First-principles data

Task: estimate the r²SCAN result for zb-GaN:Mg,Ta with Mg on 33.3% and Ta on 16.7% of cation sites (0 GPa, Ga24Mg16Ta8N48 quasirandom supercell, single configuration) (remark: not checked against measurements).
Answer: relative energy (wurtzite phase = 0) 62.2 meV per formula unit

Task: estimate the harmonic transition-state theory on RPBE//rev-vdW-DF2 result for the reaction CH2CHCCH2* + O* → CH2CCHCH* + OH* on Ru(10-15).
Answer: log₁₀(k1/s⁻¹), forward step, per site with θ = 1 for each adsorbed reactant, T = 200 °C -5.2, log₁₀(k1/s⁻¹), forward step, per site with θ = 1 for each adsorbed reactant, T = 300 °C -2.1, log₁₀(k1/s⁻¹), forward step, per site with θ = 1 for each adsorbed reactant, T = 400 °C 0.2 and log10 of the site-normalized backward rate constant in s⁻¹ at unit coverages, 300 °C -1.0